Calculated properties

With r2SCAN, we obtain for hexagonal TiCuIn (P6$_3$/mmc, No. 194) an energy of formation of -0.15 eV per atom. With Tersoff (force field), we obtain for SiGe (Pmma) a volume of 21.3 Å³ per atom. Calculations on orthorhombic InGa$_2$AlAs$_4$ (Pmm2, No. 25) ((100)-plane biaxial strain: +1.6%) with HSE06 yield a volume of 24.8 Å³ per atom. Calculations on cubic NiSn$_2$ (Fm$\bar{3}$m, No. 225) with r2SCAN yield a volume of 20.1 Å³ per atom.